an isolated pair of neutral P and Zr atoms, lowest electronic state found, the interaction energy over the bare nuclei's repulsion / scalar-relativistic r2SCAN (remark: not checked against measurements) / screening function φ(0.5 Å) 0.0674 / screening function φ(0.6 Å) 0.0457 / screening function φ(0.7 Å) 0.0329 / screening function φ(0.8 Å) 0.0246